Calculations on e + BOF₂ → F + BOF+ + 2e (dissociative ionization, gas phase) with PBE0-D3(BJ)//ωB97X-D3(BJ) (remark: not checked against measurements) yield a thermodynamic energy threshold E_thr at 0 K of 16.11 eV.
Calculations on the gas-phase ion-pair formation e⁻ + Mo(Me-amd)2 → Mo(Me-amd)⁺ + Me-amd⁻ + e⁻ (Me-amd: N,N'-dimethylacetamidinato) with PBE0-D3(BJ)//ωB97X-D3(BJ) (remark: not checked against measurements) yield a thermodynamic energy threshold E_thr at 0 K of 8.33 eV.
Calculations on the gas-phase ion-pair formation e⁻ + PF2Cl → PFCl⁺ + F⁻ + e⁻ with CCSD(T)//ωB97X-D3(BJ) (remark: not checked against measurements) yield a thermodynamic energy threshold E_thr at 0 K of 10.65 eV.
With PBE0-D3(BJ)//ωB97X-D3(BJ), we obtain for Ti(SiH₃)Cl₂⁻ formation by electron attachment to gas-phase Ti(SiH₃)Cl₃ with loss of a neutral chlorine atom (remark: not checked against measurements) a thermodynamic energy threshold E_thr at 0 K of 1.98 eV.
With B2GP-PLYP-D3(BJ)//ωB97X-D3(BJ), we obtain for e + IrF₃Cl → Cl + IrF₃+ + 2e (dissociative ionization, gas phase) (remark: not checked against measurements; includes a large, rough spin-orbit shift; a ground state's spin is unsure) a thermodynamic energy threshold E_thr at 0 K of 13.63 eV.
Calculations on the gas-phase dissociative electron attachment e⁻ + GaCl(OEt) → GaCl + OEt⁻ with B2GP-PLYP-D3(BJ)//ωB97X-D3(BJ) (remark: not checked against measurements) yield a thermodynamic energy threshold E_thr at 0 K of -0.07 eV.
Calculations on the gas-phase dissociative electron attachment e⁻ + MnBr(CO) → MnBr⁻ + CO with PBE0-D3(BJ)//ωB97X-D3(BJ) (remark: not checked against measurements) yield a thermodynamic energy threshold E_thr at 0 K of -0.54 eV.
Calculations on the gas-phase dissociative electron attachment e⁻ + SiH2(PMe3) → SiH(PMe3)⁻ + H with CCSD(T)//ωB97X-D3(BJ) (remark: not checked against measurements) yield a thermodynamic energy threshold E_thr at 0 K of 2.69 eV.
Calculations on the gas-phase dissociative electron attachment e⁻ + SnCp(OH) → Sn(OH) + Cp⁻ with CCSD(T)//ωB97X-D3(BJ) (remark: not checked against measurements) yield a thermodynamic energy threshold E_thr at 0 K of 0.94 eV.
With B2GP-PLYP-D3(BJ)//ωB97X-D3(BJ), we obtain for the gas-phase dissociative ionization e⁻ + Si(OH)(OtBu) → Si(OH) + OtBu⁺ (rearranged) + 2 e⁻ (remark: not checked against measurements) a thermodynamic energy threshold E_thr at 0 K of 10.70 eV.
With CCSD(T)//ωB97X-D3(BJ), we obtain for the gas-phase dissociative electron attachment e⁻ + InCpMe → InMe⁻ + Cp (remark: not checked against measurements) a thermodynamic energy threshold E_thr at 0 K of 1.04 eV.
Calculations on the gas-phase dissociative ionization e⁻ + CoCl2(py) → CoCl(py) + Cl⁺ + 2 e⁻ (py: pyridine) with B2GP-PLYP-D3(BJ)//ωB97X-D3(BJ) (remark: not checked against measurements; spin-contaminated) yield a thermodynamic energy threshold E_thr at 0 K of 16.42 eV.
Calculations on the gas-phase dissociative ionization e⁻ + Hf(OiPr)4 → Hf(OiPr)3 + OiPr⁺ (rearranged) + 2 e⁻ with r2SCAN-D4//ωB97X-D3(BJ) (remark: not checked against measurements) yield a thermodynamic energy threshold E_thr at 0 K of 10.64 eV.
Calculations on the gas-phase dissociative ionization e⁻ + SiH3(dmp) → SiH3⁺ + dmp + 2 e⁻ (dmp: 3-dimethylaminopropyl) with ωB97M-V//ωB97X-D3(BJ) (remark: not checked against measurements) yield a thermodynamic energy threshold E_thr at 0 K of 11.70 eV.
Calculations on the ionizing electron–Rh(PF₃)₄ collision in the gas phase that yields the Rh(PF₃)₃ cation, a neutral PF₃ fragment and 2 free electrons with PBE0-D3(BJ)//ωB97X-D3(BJ) (remark: not checked against measurements) yield a thermodynamic energy threshold E_thr at 0 K of 8.72 eV.
With ωB97M-V//ωB97X-D3(BJ), we obtain for electron-impact ion-pair formation from gas-phase SiHClBr giving SiHBr⁺ and Cl⁻ (remark: not checked against measurements) a thermodynamic energy threshold E_thr at 0 K of 8.66 eV.
Calculations on the gas-phase ion-pair formation e⁻ + MoO2(OMe) → MoO(OMe)⁺ + O⁻ + e⁻ with ωB97M-V//ωB97X-D3(BJ) (remark: not checked against measurements; unsure, as CCSD(T) disagrees) yield a thermodynamic energy threshold E_thr at 0 K of 12.31 eV.
Calculations on the gas-phase dissociative ionization e⁻ + InMe(OSiMe3) → InMe + OSiMe3⁺ (rearranged) + 2 e⁻ with B2GP-PLYP-D3(BJ)//ωB97X-D3(BJ) (remark: not checked against measurements) yield a thermodynamic energy threshold E_thr at 0 K of 8.65 eV.
With CCSD(T)//ωB97X-D3(BJ), we obtain for the gas-phase dissociative electron attachment e⁻ + SbH2(SiMe3) → SbH2⁻ + SiMe3 (remark: not checked against measurements) a thermodynamic energy threshold E_thr at 0 K of 1.25 eV.
With ωB97M-V//ωB97X-D3(BJ), we obtain for the gas-phase ion-pair formation e⁻ + Si(NH2)(NMe2)2 → Si(NH2)(NMe2)⁺ + NMe2⁻ + e⁻ (remark: not checked against measurements) a thermodynamic energy threshold E_thr at 0 K of 9.21 eV.
With ωB97M-V//ωB97X-D3(BJ), we obtain for the process e⁻ + RhF(NH₂) → RhF + NH₂⁻ (dissociative attachment, gas phase) (remark: not checked against measurements; a ground state's spin is unsure) a thermodynamic energy threshold E_thr at 0 K of 2.01 eV.
Calculations on the gas-phase ion-pair formation e⁻ + ScCl3(NCMe) → ScCl3⁻ + MeCN⁺ + e⁻ (NCMe: acetonitrile) with r2SCAN-D4//ωB97X-D3(BJ) (remark: not checked against measurements) yield a thermodynamic energy threshold E_thr at 0 K of 11.23 eV.
With PBE0-D3(BJ)//ωB97X-D3(BJ), we obtain for the gas-phase dissociative electron attachment e⁻ + GeCl2(NEt2) → GeCl2 + NEt2⁻ (remark: not checked against measurements) a thermodynamic energy threshold E_thr at 0 K of 0.65 eV.
Calculations on the gas-phase ion-pair formation e⁻ + SiCpF → SiCp⁺ + F⁻ + e⁻ with ωB97M-V//ωB97X-D3(BJ) (remark: not checked against measurements) yield a thermodynamic energy threshold E_thr at 0 K of 7.84 eV.
Calculations on the gas-phase dissociative electron attachment e⁻ + Ge(OMe)4 → Ge(OMe)3⁻ + OCH3 with B2GP-PLYP-D3(BJ)//ωB97X-D3(BJ) (remark: not checked against measurements) yield a thermodynamic energy threshold E_thr at 0 K of 1.44 eV.
With ωB97M-V//ωB97X-D3(BJ), we obtain for the gas-phase ion-pair formation e⁻ + RuMeCl3 → RuMeCl2⁺ + Cl⁻ + e⁻ (remark: not checked against measurements; a ground state's spin is unsure) a thermodynamic energy threshold E_thr at 0 K of 8.13 eV.
Calculations on the gas-phase dissociative ionization e⁻ + WCl5(NEtMe) → WCl5 + NEtMe⁺ (rearranged) + 2 e⁻ with r2SCAN-D4//ωB97X-D3(BJ) (remark: not checked against measurements) yield a thermodynamic energy threshold E_thr at 0 K of 7.58 eV.
With B2GP-PLYP-D3(BJ)//ωB97X-D3(BJ), we obtain for the gas-phase ion-pair formation e⁻ + In(NEtMe)2 → In(NEtMe)⁻ + NEtMe⁺ (rearranged) + e⁻ (remark: not checked against measurements) a thermodynamic energy threshold E_thr at 0 K of 5.72 eV.
With B2GP-PLYP-D3(BJ)//ωB97X-D3(BJ), we obtain for the gas-phase dissociative ionization e⁻ + TaCl4(NMe2) → TaCl3(NMe2)⁺ + Cl + 2 e⁻ (remark: not checked against measurements) a thermodynamic energy threshold E_thr at 0 K of 10.17 eV.
Calculations on the gas-phase dissociative ionization e⁻ + SiMe3(CH2tBu) → SiMe3 + CH2tBu⁺ (rearranged) + 2 e⁻ with B2GP-PLYP-D3(BJ)//ωB97X-D3(BJ) (remark: not checked against measurements) yield a thermodynamic energy threshold E_thr at 0 K of 10.15 eV.
With ωB97M-V//ωB97X-D3(BJ), we obtain for the gas-phase ion-pair formation e⁻ + SiHMeCl → SiHCl⁻ + CH3⁺ + e⁻ (remark: not checked against measurements) a thermodynamic energy threshold E_thr at 0 K of 11.04 eV.
With ωB97M-V//ωB97X-D3(BJ), we obtain for the ionizing collision of an electron with a free BCl₂(AsH₃) molecule producing BCl(AsH₃) + Cl⁺ + 2e (remark: not checked against measurements; a ligand is only loosely held, with no true bond) a thermodynamic energy threshold E_thr at 0 K of 16.72 eV.